Simulation summary

monoclinic hafnium dioxide (P2$_{1}$/c), interstitial gold, charge +2, spin 1/2, about Ci symmetry, nucleus: Hf with 7 O at 2.04 to 2.22 Å, 2.99 Å from the atom with the most spin, mean of 2 alike; r²SCAN on HSE06 geometries (remark: hardly checked against measurements for such a metal; this charge is never the stable one; the isotropic part lacks core polarization); isotropic hyperfine coupling constant of ¹⁷⁷Hf: -5.71 MHz; dipolar ¹⁷⁷Hf hyperfine coupling constant T (A∥ = a$_{iso}$ + 2T): -0.24 MHz